Calculated properties

According to r2SCAN on HSE06 geometries, a chlorine–vacancy defect pair (Cl(C)–V(Si)) in 4H-SiC (4H polytype, charge +1, spin 1, on the hexagonal site of Si and the quasi-cubic site of C, about Cs symmetry, nucleus: Si with 4 C at 1.83 to 1.91 Å, 3.18 Å from the atom with the most spin, mean of 2 alike) (remark: the isotropic part lacks core polarization) has an isotropic hyperfine interaction with the ²⁹Si nucleus of 9.58 MHz and a ²⁹Si anisotropic HFCC A_aniso (A∥ = A_iso + 2A_aniso) of -0.22 MHz.